Calculated properties

- 2H-WSe2 (P6_3/mmc, #194), H_i–Cl_Se center, 2H phase, experimental lattice parameters, -1 charge state, Cs symmetry: RPBE average distance between the defect H atom and 2 neighboring W atoms 1.826 Å